Si0.5Ge0.5(100)-(2×1), with one Cl on each dimer atom, O atom (in Cl2MoO2; bonded to Mo) of reacted MoO2Cl2 (turned into Cl3MoO2 (with Cl from the slab, on Si)), coverage 0.82 per nm² by r2SCAN+rVV10 (remark: one random arrangement of the alloy; other products may be lower) -> oxygen–molybdenum bond length 1.65 Å, vertical distance above the highest heavy atom of the adsorbate-free surface 1.4 Å